Relaxed structures from a DFT study of one added water molecule (whole or as two hydroxyls) in amorphous Ga-Zn oxide (Ga:Zn = 1:2)

They can include metastable forms and reference structures, such as a clean host or a free molecule. Learned potentials proposed many of the starting structures, and made any amorphous part.

A periodic cell (Ga24O84Zn48), relaxed in r2SCAN:
156
Lattice="12.6194 0 0 0 12.6194 0 0 0 12.6194" pbc="T T T"
Zn 11.739 10.238 0.071
O 8.494 12.135 0.115
O 3.183 12.534 0.088
O 10.014 5.393 0.238
Zn 2.029 1.596 0.307
O 3.22 3.16 0.299
Zn 3.51 7.559 0.33
O 1.7 8.489 0.431
O 6.717 9.447 0.416
Ga 2.478 10.763 0.36
Zn 7.596 7.698 0.898
Zn 8.43 10.38 0.904
O 9.405 8.559 0.986
Zn 4.765 0.551 1.134
O 2.323 6.012 1.103
O 12.054 3.806 1.21
Ga 6.08 3.733 1.42
Ga 5.194 9.767 1.42
O 10.574 1.121 1.601
Ga 3.16 4.49 1.592
Ga 1.038 7.196 1.617
O 11.799 7.097 1.661
O 4.934 5.1 1.809
O 0.954 1.311 1.889
O 11.787 9.955 1.928
Zn 11.003 5.283 2.017
O 5.519 2.071 2.122
Ga 12.035 2.233 2.08
O 4.464 8.22 2.154
O 2.164 10.865 2.178
O 5.338 11.463 2.209
Ga 10.739 8.518 2.312
O 7.549 3.849 2.552
O 7.334 6.966 2.717
O 8.173 10.417 2.843
Zn 0.768 9.806 2.96
Zn 1.65 12.587 2.995
Zn 5.324 6.546 3.076
O 2.931 3.676 3.195
Zn 7.024 11.899 3.235
Ga 10.018 0.934 3.365
O 1.481 7.693 3.392
Zn 7.08 2.231 3.483
Ga 7.983 5.366 3.506
O 8.217 0.765 3.58
Zn 4.207 2.351 3.582
O 9.784 5.369 3.589
Zn 8.06 8.56 3.639
O 3.417 0.62 3.745
O 11.181 2.355 3.764
O 12.583 5.165 3.784
Zn 4.152 11.461 3.846
Zn 3.359 8.384 3.865
O 10.052 8.714 4.026
O 10.823 12.085 4.018
Zn 9.594 10.711 4.193
Zn 1.514 4.116 4.328
Zn 11.001 4.157 4.472
Ga 0.622 6.639 4.737
O 6.676 5.378 4.835
O 4.38 7.011 4.844
O 6.581 8.837 4.804
O 0.363 9.687 4.799
O 3.335 10.062 4.822
O 1.191 12.246 4.914
O 5.772 2.187 4.975
O 5.911 11.803 5.012
Zn 2.338 1.111 5.425
Zn 11.928 12.303 5.54
Zn 11.384 9.043 5.627
Ga 1.742 10.525 5.612
O 1.856 5.606 5.695
Zn 6.187 7.138 5.652
O 1.648 2.839 5.788
Ga 6.745 10.315 5.812
O 8.518 10.782 5.843
Ga 5.455 0.684 6.022
Zn 6.072 3.888 5.977
O 12.039 7.277 5.989
O 11.13 4.017 6.397
Zn 3.243 6.798 6.416
O 3.734 0.643 6.694
O 11.136 10.707 6.684
O 11.77 1.045 6.82
Zn 12.581 2.718 6.764
Zn 11.276 5.871 7.01
O 2.141 8.286 7.046
Zn 2.544 4.161 7.059
O 4.505 3.53 7.179
O 7.577 3.979 7.224
Zn 9.477 3.584 7.271
O 7.176 7.199 7.329
Ga 9.431 10.711 7.439
O 1.643 10.932 7.403
O 6.372 10.024 7.575
O 6.129 0.626 7.78
Ga 7.713 5.6 8.095
O 9.616 5.589 8.082
O 3.37 5.813 8.144
Zn 2.88 12.188 8.118
Ga 0.734 7.768 8.156
Zn 12.479 10.859 8.186
Zn 4.418 1.956 8.332
Zn 10.881 0.634 8.422
Zn 7.916 0.871 8.421
O 1.072 3.256 8.445
Zn 2.858 9.431 8.447
O 0.004 6.106 8.458
Ga 7.313 8.674 8.457
O 9.067 9.245 8.512
O 9.266 12.15 8.531
O 9.566 2.155 8.564
O 12.095 9.018 8.594
Zn 4.903 4.752 8.668
Zn 5.644 11.415 8.658
O 3.849 10.832 9.152
O 12.564 12.501 9.291
O 6.421 5.592 9.435
O 3.174 0.948 9.476
Zn 1.334 1.674 9.526
Ga 0.537 4.691 9.516
O 1.87 8.17 9.714
Zn 10.578 8.61 9.69
Ga 10.126 5.483 9.88
Zn 2.972 6.58 9.93
O 6.403 8.459 10.039
O 4.712 3.263 10.056
O 7.467 1.645 10.288
Ga 9.075 2.603 10.279
O 8.729 4.367 10.376
O 11.545 4.403 10.361
O 9.716 7.107 10.493
O 1.921 5.057 10.617
O 5.955 11.524 10.552
Ga 6.067 6.791 10.801
Zn 4.138 12.53 10.917
Ga 6.038 2.576 11.126
Ga 0.186 12.362 11.127
Zn 3.212 3.841 11.168
Zn 5.65 9.763 11.245
O 4.299 6.834 11.319
Zn 0.892 8.753 11.251
O 0.86 1.428 11.381
Zn 7.138 0.006 11.535
O 11.585 8.735 11.505
O 10.133 2.091 11.653
O 1.079 10.823 11.738
O 11.216 11.925 11.921
O 5.48 1.058 11.991
Zn 11.14 3.783 12.174
Zn 8.254 4.964 12.201
O 7.086 6.463 12.243
Zn 10.448 7.282 12.316
O 6.8 3.632 12.385
O 4.07 9.842 12.528
Ga 10.036 0.512 12.604

A periodic cell (Ga24H2O85Zn48), relaxed in r2SCAN:
159
Lattice="12.6194 0 0 0 12.6194 0 0 0 12.6194" pbc="T T T"
Ga 10.036 0.586 0.047
O 10.038 5.386 0.191
Zn 11.954 10.43 0.248
O 3.154 3.153 0.331
Zn 1.886 1.663 0.356
Zn 3.544 7.415 0.399
O 6.721 9.455 0.351
Ga 2.557 10.935 0.358
O 1.781 8.382 0.498
Zn 8.446 10.412 0.828
Zn 7.642 7.734 0.905
Zn 4.698 0.69 0.996
O 9.466 8.615 0.97
O 11.977 3.681 1.284
O 2.4 5.947 1.285
Ga 5.171 9.728 1.328
Ga 6.263 3.563 1.547
O 11.815 7.091 1.629
O 10.27 1.194 1.718
Ga 3.275 4.409 1.692
Ga 1.063 7.13 1.689
O 0.736 1.139 1.802
O 5.07 4.968 1.84
Zn 11.015 5.244 1.973
O 11.882 9.957 2.043
O 5.552 1.961 2.088
O 4.526 8.158 2.087
O 5.165 11.426 2.085
Ga 11.81 2.076 2.172
O 2.206 10.927 2.173
Ga 10.775 8.542 2.326
H 8.928 0.809 2.499
O 7.684 3.75 2.695
O 7.412 6.977 2.694
O 8.116 10.47 2.761
Zn 6.793 11.973 2.911
Zn 1.593 0.031 3.042
Zn 0.9 9.795 3.031
Zn 5.425 6.456 3.063
O 8.202 0.592 3.171
O 3.023 3.617 3.297
O 1.494 7.792 3.434
Ga 8.068 5.378 3.485
Zn 4.397 2.326 3.605
O 9.868 5.417 3.571
Zn 8.137 8.655 3.635
O 3.386 0.687 3.712
O 0.083 5.297 3.781
Zn 3.465 8.357 3.791
Zn 4.007 11.484 3.751
Zn 7.707 2.282 3.993
O 11.662 2.526 3.971
O 10.057 8.625 4
Zn 9.275 11.429 3.959
O 10.831 12.37 4.243
Zn 1.534 4.11 4.329
Zn 11.127 4.33 4.509
O 6.591 8.863 4.724
O 6.717 5.412 4.775
Ga 0.706 6.703 4.809
O 4.403 6.988 4.804
O 3.372 10.007 4.788
O 0.314 9.82 4.874
O 5.834 11.874 4.853
Ga 10.623 1.392 5.001
O 5.917 2.225 4.977
O 1.354 12.172 4.985
Zn 2.356 1.164 5.396
O 9.042 2.198 5.402
Zn 11.265 9 5.473
Zn 12.149 11.786 5.486
Zn 6.215 7.162 5.567
O 1.93 5.658 5.734
Ga 6.654 10.398 5.652
O 8.403 10.98 5.701
O 1.674 2.879 5.845
Ga 1.853 10.317 5.76
Ga 5.48 0.713 5.952
Zn 6.151 3.95 5.973
O 12.148 7.359 6.104
Zn 3.305 6.889 6.418
O 11.153 4.083 6.462
O 11.67 1.083 6.566
O 3.769 0.699 6.668
O 11.075 10.574 6.72
Zn 12.617 2.773 6.825
Zn 9.353 3.364 6.918
Zn 2.616 4.232 7.039
O 2.154 8.443 6.992
Zn 11.319 5.88 7.062
O 4.568 3.619 7.171
O 7.629 4.144 7.258
O 7.043 7.206 7.295
Ga 9.318 10.799 7.272
O 6.143 10.092 7.397
O 1.575 10.957 7.49
O 6.159 0.693 7.717
Ga 7.807 5.72 8.132
O 3.459 5.925 8.133
Ga 0.72 7.825 8.084
Zn 2.813 12.301 8.067
O 9.678 6.129 8.194
O 8.809 9.287 8.227
Zn 10.891 0.663 8.323
Zn 7.954 0.984 8.325
Zn 4.496 2.018 8.262
Ga 7.04 8.744 8.299
Zn 12.365 10.746 8.263
O 9.246 12.204 8.398
O 9.655 2.211 8.503
O 1.103 3.337 8.456
O 0.097 6.137 8.453
Zn 2.843 9.557 8.547
Zn 5.634 11.522 8.57
Zn 4.988 4.832 8.661
O 11.996 8.917 8.74
Zn 10.202 8.196 8.903
O 3.823 11.013 9.181
O 12.408 12.42 9.245
O 3.233 1.063 9.409
O 6.495 5.662 9.459
Ga 0.587 4.763 9.555
Zn 1.543 1.931 9.652
O 1.906 8.234 9.668
Zn 3.022 6.635 9.908
O 6.248 8.515 9.94
Ga 10.209 5.567 9.959
O 4.765 3.393 10.089
O 7.516 1.755 10.206
Ga 9.154 2.671 10.202
O 8.792 4.449 10.301
O 11.606 4.45 10.398
O 6.054 11.555 10.436
O 1.986 5.119 10.636
O 10.02 7.255 10.558
Ga 6.078 6.857 10.795
Zn 4.174 12.555 10.813
H 11.479 8.894 10.859
Ga 6.104 2.655 11.109
Ga 0.153 12.415 11.055
Zn 5.674 9.855 11.206
O 0.841 1.468 11.326
Zn 3.322 3.967 11.263
Zn 1.176 8.8 11.34
Zn 7.2 0.078 11.416
O 4.319 6.769 11.357
O 10.171 2.103 11.59
O 11.854 8.779 11.745
O 1.118 10.886 11.755
O 5.512 1.089 11.862
O 11.286 12.006 12.035
O 7.222 6.572 12.145
Zn 11.177 3.73 12.196
Zn 8.264 4.977 12.17
O 6.897 3.611 12.446
Zn 10.517 7.295 12.417
O 4.053 9.918 12.445
O 3.163 0.048 12.607
O 8.523 12.137 12.613

A periodic cell (Ga24H2O85Zn48), relaxed in HSE06:
159
Lattice="12.6194 0 0 0 12.6194 0 0 0 12.6194" pbc="T T T"
Ga 10.033 0.582 0.041
O 10.03 5.389 0.172
Zn 11.953 10.427 0.237
Zn 1.868 1.675 0.35
O 3.139 3.164 0.341
Zn 3.538 7.389 0.414
O 6.707 9.455 0.358
Ga 2.558 10.963 0.357
O 1.781 8.354 0.508
Zn 8.438 10.406 0.821
Zn 7.632 7.733 0.904
Zn 4.712 0.686 0.994
O 9.462 8.608 0.97
O 11.95 3.675 1.28
O 2.395 5.933 1.304
Ga 5.155 9.729 1.324
Ga 6.261 3.571 1.55
O 11.815 7.085 1.631
O 10.264 1.188 1.708
Ga 3.277 4.402 1.706
Ga 1.059 7.114 1.699
O 0.732 1.163 1.812
O 5.068 4.97 1.845
Zn 10.991 5.244 1.952
O 11.877 9.944 2.028
O 5.546 1.975 2.082
O 4.522 8.164 2.088
O 5.164 11.421 2.087
Ga 11.794 2.078 2.17
O 2.19 10.94 2.163
Ga 10.774 8.535 2.318
H 8.923 0.804 2.491
O 7.674 3.757 2.701
O 7.411 6.977 2.695
O 8.125 10.473 2.757
Zn 6.795 11.951 2.923
Zn 1.597 0.042 3.033
Zn 0.895 9.785 3.013
Zn 5.425 6.454 3.077
O 8.196 0.592 3.154
O 3.042 3.624 3.313
O 1.488 7.789 3.437
Ga 8.065 5.381 3.485
Zn 4.406 2.32 3.605
O 9.86 5.407 3.559
Zn 8.147 8.658 3.63
O 3.385 0.689 3.721
O 0.099 5.294 3.787
Zn 3.462 8.352 3.8
Zn 4.013 11.49 3.752
Zn 7.713 2.277 3.987
O 11.645 2.531 3.964
O 10.065 8.618 3.99
Zn 9.265 11.446 3.966
O 10.82 12.387 4.245
Zn 1.553 4.115 4.341
Zn 11.137 4.342 4.499
O 6.615 8.865 4.736
O 6.721 5.415 4.776
Ga 0.712 6.697 4.813
O 4.414 7.003 4.82
O 3.354 10.017 4.776
O 0.311 9.839 4.861
O 5.841 11.864 4.862
Ga 10.624 1.405 5.006
O 5.923 2.217 4.982
O 1.34 12.189 4.981
Zn 2.361 1.168 5.401
O 9.039 2.194 5.402
Zn 11.277 8.992 5.463
Zn 12.132 11.789 5.474
Zn 6.234 7.167 5.571
O 1.941 5.66 5.735
Ga 1.84 10.367 5.729
Ga 6.667 10.394 5.661
O 8.408 10.981 5.708
O 1.675 2.88 5.857
Ga 5.487 0.707 5.95
Zn 6.158 3.945 5.977
O 12.139 7.347 6.083
Zn 3.303 6.889 6.433
O 11.148 4.096 6.453
O 11.663 1.096 6.568
O 3.778 0.688 6.661
O 11.074 10.57 6.718
Zn 12.612 2.789 6.824
Zn 9.356 3.362 6.916
Zn 2.623 4.234 7.046
O 2.145 8.421 7.011
Zn 11.318 5.887 7.07
O 4.575 3.61 7.182
O 7.637 4.158 7.253
O 7.051 7.211 7.305
Ga 9.323 10.794 7.274
O 6.16 10.087 7.4
O 1.579 10.953 7.471
O 6.161 0.682 7.711
Ga 7.81 5.724 8.132
O 3.472 5.916 8.145
Ga 0.73 7.82 8.114
Zn 2.834 12.284 8.06
Zn 4.504 2.001 8.249
O 9.677 6.13 8.204
O 8.811 9.291 8.234
Zn 10.884 0.654 8.318
Zn 7.956 0.983 8.325
Ga 7.047 8.743 8.307
Zn 12.374 10.737 8.252
O 9.241 12.198 8.392
O 9.647 2.207 8.505
O 1.093 3.336 8.468
O 0.106 6.134 8.452
Zn 2.842 9.545 8.526
Zn 5.634 11.509 8.57
Zn 4.991 4.815 8.679
O 12 8.911 8.741
Zn 10.203 8.202 8.913
O 3.827 10.995 9.162
O 12.397 12.404 9.247
O 3.24 1.056 9.4
O 6.5 5.671 9.454
Zn 1.55 1.92 9.644
Ga 0.583 4.762 9.558
O 1.91 8.239 9.683
Zn 3.013 6.632 9.911
O 6.25 8.516 9.942
Ga 10.205 5.568 9.965
O 4.769 3.397 10.116
O 7.512 1.76 10.206
Ga 9.15 2.67 10.199
O 8.797 4.444 10.297
O 11.604 4.46 10.396
O 6.038 11.559 10.439
O 1.979 5.116 10.636
O 10.027 7.254 10.558
Ga 6.074 6.858 10.79
H 11.503 8.883 10.847
Zn 4.18 12.572 10.818
Ga 0.146 12.41 11.05
Ga 6.107 2.654 11.121
Zn 5.673 9.857 11.209
O 0.844 1.455 11.314
Zn 3.333 3.997 11.286
Zn 7.205 0.076 11.401
O 4.321 6.764 11.358
Zn 1.187 8.805 11.36
O 10.159 2.097 11.584
O 11.861 8.779 11.735
O 1.121 10.893 11.762
O 5.527 1.088 11.868
O 11.29 12.011 12.038
O 7.216 6.58 12.137
Zn 11.162 3.729 12.188
Zn 8.252 4.985 12.153
Zn 10.516 7.301 12.412
O 4.044 9.939 12.448
O 6.892 3.615 12.453
O 3.164 0.066 12.607
O 8.532 12.124 12.588

A periodic cell (Ga24O84Zn48), relaxed in HSE06:
156
Lattice="12.6194 0 0 0 12.6194 0 0 0 12.6194" pbc="T T T"
Zn 11.746 10.243 0.068
O 8.504 12.122 0.089
O 3.186 12.565 0.093
O 10.007 5.397 0.218
Zn 2.005 1.613 0.312
O 3.209 3.168 0.307
Zn 3.493 7.543 0.34
O 1.687 8.458 0.441
O 6.699 9.448 0.42
Ga 2.485 10.806 0.359
Zn 7.58 7.7 0.899
Zn 8.415 10.374 0.899
O 9.396 8.552 0.986
Zn 4.78 0.554 1.137
O 2.315 5.995 1.12
O 12.028 3.798 1.209
Ga 6.079 3.741 1.425
Ga 5.177 9.77 1.416
O 10.573 1.107 1.597
Ga 3.162 4.485 1.606
Ga 1.029 7.176 1.628
O 11.792 7.092 1.673
O 4.932 5.101 1.814
O 0.945 1.336 1.904
O 11.774 9.946 1.921
Zn 10.978 5.283 1.997
O 5.52 2.083 2.123
Ga 12.016 2.235 2.081
O 4.457 8.227 2.152
O 2.142 10.885 2.165
O 5.333 11.459 2.211
Ga 10.732 8.513 2.305
O 7.538 3.86 2.559
O 7.329 6.968 2.722
O 8.171 10.417 2.838
Zn 0.762 9.803 2.943
Zn 1.652 12.603 2.995
Zn 5.319 6.555 3.078
O 2.949 3.679 3.207
Zn 7.023 11.889 3.241
Ga 10.006 0.934 3.356
O 1.472 7.682 3.396
Zn 7.08 2.235 3.477
Ga 7.979 5.371 3.508
O 8.209 0.767 3.558
Zn 4.217 2.346 3.586
O 9.775 5.361 3.578
Zn 8.063 8.563 3.638
O 3.417 0.623 3.757
O 11.15 2.36 3.75
O 12.596 5.144 3.788
Zn 3.352 8.377 3.869
Zn 4.159 11.468 3.855
O 10.052 8.719 4.015
O 10.806 12.097 4.022
Zn 9.595 10.708 4.186
Zn 1.531 4.108 4.341
Zn 11.002 4.164 4.467
Ga 0.621 6.619 4.734
O 6.691 5.379 4.848
O 6.6 8.838 4.819
O 0.364 9.699 4.785
O 3.319 10.068 4.805
O 4.389 7.021 4.854
O 1.184 12.259 4.911
O 5.785 2.181 4.982
O 5.917 11.798 5.021
Zn 2.341 1.107 5.438
Zn 11.918 12.31 5.537
Zn 11.4 9.034 5.617
Ga 1.734 10.543 5.592
O 1.862 5.601 5.695
Zn 6.205 7.14 5.654
O 1.65 2.834 5.803
Ga 6.76 10.316 5.817
O 8.525 10.786 5.841
Ga 5.465 0.681 6.022
Zn 6.084 3.88 5.985
O 12.018 7.255 5.953
O 11.123 4.02 6.392
Zn 3.238 6.79 6.421
O 3.749 0.636 6.691
O 11.137 10.7 6.682
O 11.78 1.045 6.827
Zn 12.577 2.725 6.769
Zn 11.279 5.871 7.016
Zn 2.548 4.158 7.068
O 2.129 8.264 7.055
O 4.512 3.523 7.188
O 7.582 3.989 7.23
Zn 9.481 3.59 7.284
O 7.184 7.202 7.343
Ga 9.436 10.71 7.434
O 1.651 10.928 7.384
O 6.397 10.026 7.576
O 6.138 0.622 7.774
Ga 7.717 5.604 8.1
O 9.616 5.587 8.09
Zn 2.907 12.165 8.107
O 3.386 5.806 8.151
Ga 0.74 7.761 8.181
Zn 12.493 10.847 8.171
Zn 4.427 1.944 8.329
Zn 10.881 0.628 8.417
Zn 7.924 0.88 8.417
Zn 2.854 9.417 8.431
O 1.067 3.252 8.458
O 0.016 6.098 8.454
Ga 7.322 8.676 8.463
O 9.068 9.257 8.516
O 9.265 12.15 8.515
O 9.567 2.155 8.57
O 12.098 9.009 8.587
Zn 4.909 4.737 8.68
Zn 5.654 11.405 8.658
O 3.866 10.805 9.117
O 12.565 12.487 9.292
O 6.423 5.603 9.434
O 3.179 0.935 9.466
Zn 1.334 1.653 9.518
Ga 0.537 4.687 9.519
O 1.869 8.171 9.723
Zn 10.58 8.622 9.693
Ga 10.127 5.481 9.884
Zn 2.968 6.579 9.931
O 6.404 8.468 10.039
O 4.717 3.258 10.072
O 7.468 1.653 10.287
Ga 9.076 2.6 10.279
O 8.736 4.361 10.373
O 11.548 4.41 10.36
O 9.729 7.106 10.483
O 1.922 5.053 10.612
O 5.936 11.535 10.556
Ga 6.063 6.803 10.795
Zn 4.148 12.567 10.927
Ga 6.047 2.581 11.135
Ga 0.184 12.356 11.123
Zn 3.22 3.853 11.183
Zn 5.641 9.772 11.245
O 4.3 6.848 11.317
Zn 0.9 8.751 11.271
O 0.863 1.415 11.374
Zn 7.145 0.009 11.519
O 11.589 8.741 11.504
O 10.123 2.085 11.654
O 1.084 10.83 11.749
O 11.221 11.928 11.919
O 5.501 1.065 12.001
Zn 11.127 3.784 12.169
Zn 8.243 4.975 12.184
O 7.085 6.477 12.23
Zn 10.44 7.292 12.308
O 6.792 3.641 12.391
O 4.056 9.867 12.533
Ga 10.037 0.506 12.601

A periodic cell (Ga24H2O85Zn48), relaxed in r2SCAN:
159
Lattice="12.6194 0 0 0 12.6194 0 0 0 12.6194" pbc="T T T"
Ga 9.995 0.558 0.062
Zn 11.796 10.224 0.15
O 3.099 12.547 0.116
Zn 1.97 1.619 0.347
O 3.2 3.153 0.266
O 9.997 5.368 0.265
O 8.425 12.25 0.251
Zn 3.559 7.483 0.353
O 6.748 9.413 0.391
Ga 2.48 10.71 0.4
O 1.801 8.54 0.466
Zn 8.478 10.359 0.796
Zn 7.629 7.666 0.863
Zn 4.782 0.489 1.024
O 9.426 8.52 1.032
O 2.299 6.016 1.1
O 12.079 3.804 1.218
Ga 6.036 3.715 1.365
Ga 5.224 9.761 1.376
Ga 3.131 4.483 1.563
Ga 1.061 7.243 1.629
O 10.613 1.125 1.653
O 11.829 7.099 1.7
O 4.908 5.093 1.767
O 0.961 1.32 1.964
O 5.5 2.021 2.028
Zn 11.025 5.282 2.024
O 11.826 9.954 2.007
Ga 12.049 2.259 2.135
O 4.476 8.219 2.115
O 2.195 10.852 2.226
O 5.345 11.458 2.175
Ga 10.756 8.515 2.345
O 7.516 3.846 2.483
O 7.331 6.963 2.686
O 8.203 10.425 2.778
Zn 1.658 12.57 3.042
Zn 5.329 6.508 3.075
Zn 0.803 9.807 3.054
O 2.932 3.666 3.169
Zn 7.048 11.901 3.17
Ga 10.027 0.952 3.413
Zn 7.068 2.223 3.42
O 1.494 7.716 3.405
Zn 4.203 2.318 3.515
Ga 7.972 5.355 3.453
O 8.221 0.777 3.581
O 9.77 5.348 3.572
Zn 8.051 8.58 3.577
O 3.414 0.613 3.779
O 11.18 2.381 3.811
O 12.594 5.164 3.798
Zn 3.391 8.403 3.845
Zn 4.16 11.453 3.824
O 10.046 8.734 4.045
O 10.815 12.098 4.077
Zn 9.563 10.728 4.179
Zn 1.549 4.142 4.334
Zn 10.999 4.196 4.506
O 6.625 5.378 4.748
Ga 0.614 6.653 4.74
O 4.353 7.015 4.837
O 6.577 8.847 4.753
O 5.77 2.193 4.926
O 0.414 9.667 4.894
O 3.377 10.056 4.851
O 5.911 11.82 4.969
O 1.241 12.203 4.987
Zn 2.341 1.127 5.44
Zn 6.166 7.148 5.602
Zn 11.37 9.047 5.619
Zn 11.969 12.27 5.565
O 1.866 5.652 5.704
Ga 1.809 10.474 5.715
O 1.667 2.865 5.796
Ga 6.703 10.317 5.783
O 8.475 10.816 5.832
Zn 6.064 3.899 5.926
Ga 5.483 0.694 5.996
O 12.007 7.277 5.964
O 11.141 4.055 6.428
Zn 3.218 6.881 6.442
O 3.768 0.681 6.7
O 11.148 10.689 6.71
O 11.88 1.03 6.848
Zn 12.585 2.755 6.756
O 4.504 3.572 7.143
Zn 2.537 4.214 7.059
Zn 11.287 5.916 7.064
O 7.59 4.008 7.151
O 2.191 8.392 7.156
Zn 9.48 3.609 7.283
O 7.092 7.175 7.293
Ga 9.416 10.682 7.407
O 6.197 9.988 7.511
O 1.71 10.941 7.518
O 6.159 0.633 7.759
Ga 7.703 5.611 8.056
O 9.605 5.607 8.102
O 3.376 5.841 8.149
Zn 2.898 12.274 8.115
Zn 12.476 10.88 8.224
Zn 4.362 2.005 8.297
Ga 0.763 7.873 8.261
Zn 10.883 0.642 8.383
Zn 7.944 0.84 8.416
O 1.024 3.312 8.45
Ga 7.211 8.677 8.397
O 8.989 9.169 8.363
O 0.043 6.192 8.479
O 9.306 12.126 8.512
O 9.574 2.156 8.557
Zn 4.915 4.766 8.64
Zn 2.909 9.574 8.638
Zn 5.769 11.461 8.705
O 12.091 9.076 8.758
O 12.523 12.513 9.344
O 3.028 1.067 9.431
O 6.449 5.537 9.43
O 3.939 11.06 9.391
Zn 1.171 1.714 9.532
Ga 0.526 4.751 9.525
O 1.954 8.245 9.79
Zn 10.454 8.75 9.812
Ga 10.098 5.517 9.909
Zn 2.994 6.587 9.936
O 4.704 3.23 10.02
O 6.303 8.38 9.974
O 7.495 1.618 10.274
Ga 9.091 2.594 10.282
O 6.798 11.143 10.291
O 8.743 4.352 10.401
O 11.541 4.451 10.375
O 9.711 7.134 10.536
H 8.471 10.485 10.516
O 1.921 5.081 10.624
Ga 6.072 6.736 10.794
Zn 3.793 12.543 10.875
O 9.278 10.161 10.994
Ga 6.002 2.459 11.067
Zn 3.214 3.841 11.13
H 9.864 10.94 11.109
Zn 5.766 9.795 11.209
Ga 0.123 12.37 11.182
O 4.309 6.744 11.346
Zn 0.906 8.741 11.302
O 0.791 1.436 11.424
Zn 7.185 12.559 11.466
O 11.656 8.684 11.631
O 5.407 0.816 11.746
O 10.147 2.092 11.668
O 1.042 10.848 11.802
O 11.128 11.898 11.953
Zn 11.151 3.794 12.183
Zn 8.235 4.893 12.22
O 7.075 6.4 12.25
O 6.745 3.526 12.333
Zn 10.456 7.264 12.35
O 4.141 9.953 12.464

A periodic cell (Ga24H2O85Zn48), relaxed in HSE06:
159
Lattice="12.6194 0 0 0 12.6194 0 0 0 12.6194" pbc="T T T"
Ga 10 0.553 0.059
Zn 11.807 10.223 0.148
O 3.099 12.571 0.112
O 9.988 5.376 0.249
O 8.438 12.24 0.233
Zn 1.949 1.63 0.346
O 3.187 3.16 0.274
Zn 3.546 7.462 0.366
O 6.736 9.414 0.402
Ga 2.488 10.747 0.399
O 1.796 8.516 0.483
Zn 8.462 10.361 0.815
Zn 7.618 7.667 0.868
Zn 4.791 0.488 1.016
O 9.419 8.522 1.033
O 2.29 6 1.117
O 12.051 3.8 1.219
Ga 6.034 3.719 1.367
Ga 5.207 9.765 1.374
O 10.61 1.117 1.65
Ga 3.133 4.476 1.577
Ga 1.054 7.226 1.64
O 11.825 7.097 1.715
O 4.906 5.092 1.77
O 0.95 1.344 1.972
O 5.5 2.028 2.025
Zn 11.001 5.286 2.007
O 11.819 9.947 2.003
Ga 12.031 2.262 2.136
O 4.473 8.225 2.115
O 2.175 10.87 2.213
O 5.34 11.456 2.176
Ga 10.753 8.514 2.339
O 7.507 3.852 2.485
O 7.33 6.962 2.692
O 8.195 10.424 2.787
Zn 0.8 9.8 3.04
Zn 1.656 12.586 3.036
Zn 5.327 6.511 3.081
O 2.95 3.671 3.182
Zn 7.042 11.893 3.185
Ga 10.015 0.952 3.403
Zn 7.066 2.225 3.413
O 1.488 7.708 3.409
Zn 4.212 2.313 3.516
Ga 7.968 5.355 3.453
O 8.214 0.779 3.563
O 9.761 5.336 3.564
Zn 8.057 8.577 3.585
O 3.409 0.619 3.785
O 11.154 2.383 3.799
O 12.608 5.147 3.804
Zn 4.162 11.465 3.828
Zn 3.389 8.397 3.852
O 10.048 8.738 4.036
O 10.796 12.108 4.08
Zn 9.563 10.726 4.18
Zn 1.567 4.138 4.348
Zn 11.003 4.199 4.5
Ga 0.614 6.637 4.737
O 6.633 5.375 4.752
O 4.361 7.021 4.847
O 6.593 8.843 4.767
O 3.36 10.066 4.834
O 5.781 2.184 4.931
O 0.419 9.677 4.885
O 5.911 11.814 4.978
O 1.228 12.221 4.98
Zn 2.342 1.129 5.447
Zn 6.181 7.144 5.604
Zn 11.386 9.038 5.612
Zn 11.954 12.284 5.562
O 1.874 5.654 5.705
Ga 1.8 10.506 5.692
O 1.667 2.865 5.812
Ga 6.708 10.313 5.787
O 8.471 10.817 5.83
Zn 6.073 3.889 5.931
O 11.991 7.258 5.933
Ga 5.488 0.69 5.999
O 11.135 4.059 6.423
Zn 3.217 6.877 6.454
O 3.776 0.673 6.695
O 11.145 10.685 6.705
Zn 12.581 2.762 6.764
O 11.884 1.034 6.855
Zn 2.542 4.216 7.065
Zn 11.291 5.918 7.068
O 4.51 3.563 7.151
O 7.596 4.013 7.154
O 2.193 8.374 7.182
Zn 9.485 3.612 7.293
O 7.095 7.167 7.303
Ga 9.415 10.68 7.398
O 6.201 9.979 7.508
O 1.718 10.938 7.499
O 6.16 0.626 7.757
Ga 7.706 5.609 8.061
O 9.604 5.603 8.11
Zn 2.917 12.261 8.108
O 3.389 5.831 8.159
Zn 12.487 10.87 8.207
Zn 4.365 1.996 8.297
Ga 0.772 7.869 8.287
Zn 10.877 0.636 8.378
Zn 7.945 0.852 8.41
Ga 7.214 8.672 8.395
O 8.983 9.173 8.35
O 1.013 3.312 8.463
O 0.053 6.19 8.478
O 9.297 12.13 8.485
O 9.573 2.157 8.564
Zn 2.908 9.57 8.635
Zn 4.92 4.749 8.652
O 12.095 9.071 8.749
Zn 5.778 11.444 8.707
O 12.516 12.498 9.344
O 3.024 1.062 9.421
O 6.452 5.539 9.43
O 3.943 11.06 9.383
Zn 1.167 1.7 9.526
Ga 0.525 4.752 9.529
O 1.956 8.248 9.804
Zn 10.459 8.753 9.804
Ga 10.099 5.516 9.912
Zn 2.991 6.588 9.938
O 4.704 3.224 10.035
O 6.299 8.376 9.966
O 7.493 1.627 10.273
Ga 9.089 2.592 10.284
O 6.808 11.141 10.292
O 8.752 4.347 10.401
O 11.543 4.463 10.377
O 9.724 7.135 10.525
H 8.507 10.51 10.489
O 1.921 5.081 10.621
Ga 6.067 6.737 10.789
Zn 3.795 12.555 10.87
O 9.311 10.18 10.953
Ga 6.003 2.458 11.074
Zn 3.219 3.856 11.146
H 9.893 10.951 11.107
Zn 5.791 9.787 11.216
Ga 0.121 12.361 11.175
O 4.31 6.746 11.348
Zn 0.921 8.736 11.329
O 0.787 1.422 11.416
Zn 7.195 12.563 11.453
O 11.667 8.681 11.636
O 5.417 0.814 11.745
O 10.136 2.087 11.669
O 1.048 10.852 11.811
O 11.133 11.898 11.953
Zn 11.135 3.798 12.179
Zn 8.223 4.903 12.205
O 7.077 6.414 12.237
O 6.734 3.529 12.336
Zn 10.45 7.276 12.341
O 4.137 9.983 12.469
